crystal  symmetry  method  result
Y2MoO6  I-42m  G0W0 from r²SCAN, before the exciton  computed band gap by G0W0, before the exciton 5.86 eV
CsCl-type CaPd  -  r²SCAN  density 5.65 g/cm³; energy above competing phases 11 meV/atom; cohesive energy 3.75 eV/atom; states at Fermi level 0.33 per eV per atom
monoclinic La2PtZn  P21/m, #11  r²SCAN  volume 26.4 Å³ per atom
FeBeB  Pnma  r²SCAN  bulk modulus 224 GPa